Calculated properties

Task: estimate the r²SCAN result for Mn2Co (space group C2/m).
Answer: average Bader volume of Mn 12.2 Å^3 and average Bader volume of Co 13.3 Å^3

Task: estimate the r²SCAN+U+rVV10 result for MoC4O4F6 (space group P-1).
Answer: average Bader volume of Mo 15.7 Å^3, average Bader volume of C 3.8 Å^3, average Bader volume of O 15.8 Å^3 and average Bader volume of F 14.6 Å^3

Q: What does r²SCAN+U give for CsNaNpI6 (space group P-31c)?
A: The average Bader volume of Cs is 41.9 Å^3, the average Bader volume of Na is 10.3 Å^3, the average Bader volume of Np is 21.4 Å^3 and the average Bader volume of I is 56.4 Å^3.

Task: estimate the r²SCAN result for TiCu8Zn2 (space group C2/m).
Answer: average Bader volume of Ti 9.7 Å^3, average Bader volume of Cu 12.6 Å^3 and average Bader volume of Zn 11.9 Å^3